Simulation summary

transition-state theory on optB88-vdW//r2SCAN+rVV10 predicts that the reaction Ru(tmm)(CO)3 → Ru(tmm)(CO)2* + CO (Ru(tmm)(CO)3 = tricarbonyl(trimethylenemethane)ruthenium) at a full inhibitor layer of (dimethylamino)trimethylsilane (bound by SiMe3(NMe2) + H* → SiC3H9* + C2H7N; 2.8 per nm²) on amorphous SiO$_{2}$ with 4.1 OH/nm² (1.45 nm² supercell, gas pressure 10 Pa) (remark: not checked against measurements; from a constrained structure, not a true saddle; one patch of a glass that a learned potential made; the final products' energy is unknown; the slab has a lower form; with estimated vibrations) has a log10 of the site-normalised net rate (s⁻¹) at 150 °C, parallel reactions not considered of -33.5, a log10 of the site-normalised net rate (s⁻¹) at 250 °C, parallel reactions not considered of -27.4 and a log10 of the site-normalised net rate (s⁻¹) at 350 °C, parallel reactions not considered of -23.3.